Within hybrid DFT (HSE06), AgGa₃As₂Se₂ [No. 115] (at the lattice parameters of AgAl₃As₂Se₂) is found to have a calculated lowest direct band-gap energy E_dir of 1.004 eV.
Within DFT (r2SCAN), PtV₂Si₂ [No. 127] is found to have a density of 8.773 g cm⁻³, an average nearest-neighbor distance of 2.397 Å, a lattice parameter a of 6.196 Å, a cell parameter along the c axis of 3.482 Å and an average nearest-neighbor distance at the 13-coordinate V site of 2.783 Å.
Within DFT (r2SCAN), MgCuIn [No. 216] is found to have an atomic volume of 20.0 A^3/atom.
Within hybrid DFT (HSE06), anti-Ruddlesden–Popper Ca₄Bi₂O is found to have an atomic volume of 26.5 A^3/atom.
NaLaAuP [F-43m] was studied in PET-OMat-S (machine-learned potential) (remark: without LO-TO splitting), where its highest-frequency Γ mode without LO–TO splitting equals 170 cm^-1.
Within DFT (r2SCAN), MgNiP [No. 129] (remark: without LO-TO splitting) is found to have a highest-frequency Γ mode without LO–TO splitting of 356 cm^-1.
K₂HfCl₄Br₂ [No. 87] (at the lattice parameters of Rb₂HfCl₄Br₂) was studied in hybrid DFT (HSE06), where its calculated lowest direct band-gap energy E_dir equals 5.053 eV.
BaSrCa₂P₂O [No. 107] (uniaxial [001] strain of -1%) was studied in HISS, where its wavenumber of the lowest-lying optical phonon at the Brillouin zone centre (negative if imaginary) equals 84.78 cm^-1.